| compound | space group | system | theory | remark | result | observed |
|---|---|---|---|---|---|---|
| BaCuBi | I41md | (110) surface, 10.0 Å film | HSE06 | doubtful: it includes the strain energy of another functional's geometry | E_surf 0.48 J/m² | - |
| A15 Mo3Ir | - | - | r²SCAN | - | lattice parameter a 4.973 Å | a = 4.968 Å (A15) |
| Ti2HgBr4 | C2/m | (010)-oriented surface, 8.6 Å film | HISS | - | calculated bandgap energy 1.27 eV | - |
| Sc2IrCo | Fm-3m | (110) surface, 6.7 Å film | PBEsol | doubtful: the cells may be in different spin or electronic states, so their differences needn't come from the stated change | N(E) within ~0.2 eV of E_F 0.841 states/eV per atom | - |
| NiV2F12 | P-1 | freestanding sheet, 2 layers | rVV10 | - | electron affinity (EA) 7.12 eV | - |
| BaCa3Ge2 | Pmc21 | (110) surface, 13.0 Å film | optPBE-vdW | - | IP 2.69 eV | - |
| Nb2Cr3C2 | C2/m | - | PET-OMat-S (machine-learned potential) | - | shear modulus (VRH average) 113.8 GPa; polycrystalline Young's modulus (Hill) 299.4 GPa; highest Γ-point phonon frequency of the simulation cell 538.9 cm-1; ν_VRH 0.316; longitudinal acoustic velocity (polycrystalline average) 7.363 km/s; shear sound speed (polycrystalline) 3.821 km/s | - |
| Cs2Pb2STe2 | C2/m | (010)-oriented surface, 10.5 Å film | HSE06 | - | electron affinity (EA) 2.11 eV | - |